Calculated properties

* rhombohedral InB4N4P [R3m, No. 160], neutral N-on-P antisite defect, calculated in a cell of 40 atoms: LDA near-Fermi-level density of states (DOS, window half-width ≈ 0.4 eV) 0.134 states/eV per atom
* La4Ge3 [I-43d]: optB88-vdW (remark: doubtful) near-Fermi-level density of states (DOS, window half-width ≈ 0.4 eV) 0.561 states/eV per atom
* hexagonal Ni3Ta [P63/mmc, No. 194], vanadium replacing Ta, 1-in-6 replacement: PBEsol near-Fermi-level density of states (DOS, window half-width ≈ 0.4 eV) 0.605 states/eV per atom
* cubic CoCr2Ge [F-43m, No. 216]: SOGGA (remark: doubtful) near-Fermi-level density of states (DOS, window half-width ≈ 0.4 eV) 0.956 states/eV per atom, spin polarization P close to the Fermi level 67.45 %, maximum local spin moment 1.631 μ_B